DFT results

1. LaPdBi2 [P4/nmm, tetragonal]: hybrid DFT (HSE06) bulk modulus B 62 GPa